First-principles data

Calculations on the Ta3C2 (0001) surface (P6_3mc) with r2SCAN yield a γ_surf of 2.72 J m-2.